Computed values

[DFT (r2SCAN)] Sr2NiRh4Sn3 (space group P-4m2): first-neighbor distance r(Ni–Rh) = 2.58 Å, first-neighbor distance r(Rh–Sn) = 2.58 Å, first-neighbor distance r(Sr–Rh) = 3.38 Å
[DFT (r2SCAN)] Hf2Rh3Sn (space group P-3m1): first-neighbor distance r(Hf–Rh) = 2.68 Å, first-neighbor distance r(Rh–Sn) = 2.85 Å